DFT results

the reaction cyclo[CCHCHCHCH]* → CHCHCHCHC* on Ru(0001) | RPBE//rev-vdW-DF2 | activation barrier from the adsorbed reactant: 0.61 eV